Computed values

A Zn atom (bonded to 4 O; 3.24 Å from the defect) at an O vacancy holding two H (charge 0; as two H on metals; the missing O was bonded to 2 In, 1 Ga and 1 Zn; nearest metals In at 2.0 Å, Ga at 2.3 Å, In at 2.5 Å, Zn at 2.5 Å and Zn at 3.4 Å) in InGaZnO₄ in a low-density amorphous state at 4.75 g/cm³ was studied in HSE06 on r2SCAN geometries (remark: such values missed their lab check; a learned potential made the glass), where its quadrupole coupling C_Q of ⁶⁷Zn equals -19.4 MHz.
Within r2SCAN + spin-orbit coupling, YRh2Si2 (I4/mmm) (remark: not checked against measurements) is found to have an electron-phonon coupling constant λ of 0.336, a transport electron-phonon coupling constant λ_tr (along a) of 0.348, a transport electron-phonon coupling constant λ_tr (along c) of 0.330 and a logarithmic average phonon energy ω_log of 23.9 meV.
Within DD-PBE0, hydrogen interstitial defect in amorphous In-Ga-Zn oxide of metal composition In:Ga:Zn = 1:2:1 (Fermi energy at EC, chemical potential set by ½H₂) (remark: a learned potential made the glass; the activation energy is too high, to judge by measurements) is found to have a standard deviation over samples of the lowest formation energy plus long-range migration barrier (charge +1) of 0.14 eV.
Within r2SCAN + defect scattering theory, substitutional iron in Au (gold) (Fm-3m) (remark: spin-orbit coupling would change it; the functionals differ widely) is found to have a residual resistivity in the dilute limit of 3.21 μΩ cm per at.%.
Within PBEsol with a finer k-mesh on r2SCAN+rVV10 geometries, a short-circuited Ru(0001)/wurtzite AlN(0001)/Ru(0001) capacitor (12 cation planes thick, hcp Ru strained to fit the film, abrupt single-domain model) (remark: the same calculation in HSE06 missed its lab check; sensitive to the k-mesh) is found to have an electron barrier (interface that the polarization points away from) of 2.57 eV, an electron barrier (interface that the polarization points toward) of 2.70 eV, a hole barrier (interface that the polarization points away from) of 1.66 eV and a hole barrier (interface that the polarization points toward) of 1.53 eV.
the cobalt–tin neutral-atom pair in isolation (zero of energy at infinitely separated atoms, lowest electronic state obtained) was studied in scalar-relativistic MP2 (remark: not checked against measurements; less sure, as one determinant describes the pair poorly; far from CCSD(T), as second order isn't enough), where its interaction energy (1.8 Å apart) equals 1.163 eV.
the first intermediate in the aqueous cleavage of the Si-F bond of SiF3-F by NH3 (3 further explicit waters, etchant at 1 mol/L, associative path; at this point: adduct) was studied in B3LYP-D4/C-PCM, where its Si-F distance (bond to the leaving group) equals 1.634 Å, its Si-O distance (new bond) equals 1.664 Å and its angle between the new bond and the bond to the leaving group equals 122 degrees.
the aqueous conversion of [Ta(HPO4)(OH)3(H2O)2] (distorted octahedral, singlet, ligand bound by 1 phosphoryl O, protonated at phosphoryl O) to [Ta(H2PO4)(OH)4(H2O)] (octahedral, singlet, ligand bound by 1 phosphoryl O, protonated at phosphoryl O ×2) (balanced by liquid water; ligand, in any protonation state: phosphate) was studied in PBE0-D3(BJ)/SMD//B3LYP-D4 with no outer waters (remark: not checked against measurements), where its standard Gibbs energy change at 25 °C equals -4.0 kJ/mol.
one Fe atom on free-standing pristine monolayer 1T-ZrS2 was studied in RPBE on r2SCAN+rVV10 geometries (remark: not checked against measurements), where its barrier to pass through the sheet from where it lands equals 2.61 eV.
Within HSE06-D3(BJ)//r2SCAN+rVV10, the reaction [C6H6N]* + MoO2Br2 → Br* + [C6H6N]MoO2Br at a full inhibitor layer of aniline (bound by aniline + OH* → C6H6N* + H2O; 4.5 per nm²) on amorphous Al₂O₃ surface with an OH density of 7.2 nm⁻² (simulation cell cross-section 1.11 nm²) (remark: not checked against measurements; from a constrained structure, not a true saddle; one patch of a glass that a learned potential made; the slab has a lower form; the top may be a constrained point on the way into the layer) is found to have a transition-state energy (relative to the separated reactants) of 0.95 eV.
An F atom (in F5Mo; bonded to Mo; one of 2 alike) of the adsorbed product of the step MoF6 → MoF5* + F* on clean monoclinic HfO₂(-111) surface (surface coverage 0.76 nm⁻²) was studied in HSE06 ΔSCF on r2SCAN+rVV10 geometries (remark: its lab check passed, but had no case like this; the product may have lower forms), where its core-level F 1s binding energy (from the vacuum level of the adsorbate-free surface, calibrated to one measured line) equals 689.88 eV.
PH⁻ formation by electron attachment to gas-phase PHCl with loss of a neutral chlorine atom was studied in PBE0-D3(BJ)//ωB97X-D3(BJ) (remark: not checked against measurements), where its thermochemical threshold energy at 0 K equals 2.42 eV.
Within rev-vdW-DF2, CH₃C(CH)O adsorbed on the Si-terminated CoSi₂(111) surface (remark: this method missed its lab check) is found to have a formation energy (against CH4(g), H2O(g) and H2(g)) of 2.21 eV.
Zinc replacing scandium in ScAl₇N₈ (Cm) (atomically ordered alloy) was studied in HSE (remark: this charge state isn't settled), where its distance from the Zn atom to its nearest neighbour, N (charge +1) equals 1.90 Å and its displacement of the Zn atom from the lattice site (charge +1) equals 0.09 Å.
The reaction HI(g) → I(surface) + 1/2 H2(g) on I/Al(110) with 6.7 I atoms nm⁻² adsorbed on the originally clean surface (0.90 nm^2 surface supercell) was studied in r2SCAN+rVV10 (remark: this method missed its lab check), where its mean reaction energy (from zero up to this coverage) equals -1.59 eV.
The reaction Si-CH3 + NH3 → Si-NH2 + CH4 of one molecule with one Si-CH3 bond in hydrogenated amorphous silicon carbide (SiC:H) with 42% H (modelled as Si40C44H60) (at one 1.89 Å bond picked as typical, with the attacked Si bonded to 4 C, and the leaving C to 3 H and 1 Si at angles of 104°, 109° and 122° to the bond, with the molecule beside it, before it reacts) was studied in r2SCAN+rVV10 (remark: the glass is a bond-switching model), where its distance from the attacked Si to the leaving C equals 1.89 Å, its distance from the attacked Si to the molecule's N equals 5.10 Å, its distance from the molecule's N to the transferred H equals 1.02 Å and its distance from the leaving C to the transferred H equals 3.65 Å.
A C atom (in C2H6Si; bonded to 3 H and Si; one of 2 alike) of reacted SiMe3Cl (split into C2H6Si (on Co), CH3 (on Co) and Cl (on Co)) on bare Co(0001) slab (surface coverage 1.19 nm⁻²) was studied in r2SCAN ΔSCF on r2SCAN+rVV10 geometries (remark: not checked against measurements; other products may be lower), where its core-level C 1s binding-energy shift (relative to C bonded to 3 H and Si in gaseous SiMe3Cl, after adding the adsorbate-free surface's work function) equals -1.40 eV, its initial-state part of the C 1s shift (relative to C bonded to 3 H and Si in gaseous SiMe3Cl, after adding the adsorbate-free surface's work function) equals 0.89 eV and its final-state (screening) part of the C 1s shift (relative to C bonded to 3 H and Si in gaseous SiMe3Cl, after adding the adsorbate-free surface's work function) equals -2.29 eV.
Within HSE06+rVV10 on r2SCAN+rVV10 geometries, lone Co atom on a substrate-free pristine InSe single layer (remark: not checked against measurements) is found to have a barrier to pass through the sheet from its deepest site of 1.18 eV.
Within DD-PBE0 on HSE06 geometries, a defect pair of the oxygen self-interstitial and aluminum replacing gallium in beta-gallia (C2/m) (charge -1, spin 1/2, on the Ga site with 6 O at a mean 2.00 Å, about C1 symmetry, nucleus: Ga with 5 O at 1.86 to 1.99 Å, 1.99 Å from the atom with the most spin) (remark: this charge is never the stable one) is found to have a quadrupole coupling eQVzz/h of ⁶⁹Ga of -16.8 MHz and a net spin on the atom (in its Voronoi cell) of -0.010 electrons.
Within r2SCAN+rVV10, Pca2₁ HfO₂ with 3.12% Ca on cation sites, compensated by vacancies on 1.56% of O sites (σ = 0, Hf₃₁CaO₆₃ SQS (one configuration), homogeneous P reversal through P4_2/nmc) is found to have a mean travel of the anions relative to the cations of 0.535 Å and an effective charge of an anion over its travel of -1.95 e.
Within LAK on r2SCAN geometries, an In atom (bonded to 5 O; 3.91 Å from the defect) (the higher in coupling of 2 such) at an O vacancy (charge 0; the missing O was bonded to 2 In and 3 Zn; nearest metals Zn at 2.0 Å, In at 2.0 Å, Zn at 2.1 Å, In at 2.2 Å and Zn at 2.5 Å) in amorphous In-Zn oxide (In:Zn = 1:2) (remark: such values missed their lab check, which had only other elements; a learned potential made the glass; it may ionize in a larger cell) is found to have a quadrupole coupling C_Q of ¹¹⁵In of 173 MHz.
Within r2SCAN on HSE06 geometries, a vacancy of O in bixbyite In2O3 (Ia-3) (charge +1, spin 1/2, about C1 symmetry, nucleus: In with 6 O at 2.13 to 2.22 Å, 6.74 Å from the atom with the most spin) (remark: probably depends on the cell's size) is found to have a quadrupole coupling eQVzz/h of ¹¹⁵In of -113 MHz and a net spin on the atom (in its Voronoi cell) of 0.007 electrons.
Within transition-state theory on r2SCAN+rVV10, the reaction GaMe3 → C3H8Ga* + H* (by C-H scission; GaMe3 = trimethylgallium) at a full inhibitor layer of aniline (bound by aniline → C6H6N* + ½ H2; 2.6 per nm²) on Mo(110) (clean surface) (A = 1.54 nm², P = 10 Pa) (remark: not checked against measurements; the inhibitors move aside, over an unknown barrier; with estimated vibrations) is found to have a log10 of the prefactor of the reaction from the adsorbed state in s⁻¹ (250 °C) of 10.9 and a log10 of the rate constant of the reaction from the adsorbed state in s⁻¹ (250 °C) of -7.5.
the elementary step Ir(CH₂CHCH₂)* → Ir* + CH₂CHCH₂* on the Si termination of IrSi(011) (cell with b < a < c) was studied in harmonic transition-state theory on RPBE//rev-vdW-DF2 (remark: the surface itself rearranges; the barrier may be far too high, as the path may not begin at the reactant's lowest pose), where its log10 of the forward rate constant in s⁻¹ (200 °C) equals -2.2, its log10 of the forward rate constant in s⁻¹ (300 °C) equals 0.5, its log10 of the forward rate constant in s⁻¹ (400 °C) equals 2.4 and its log10 of the backward rate constant in s⁻¹ (300 °C, per site at unit coverages) equals 9.3.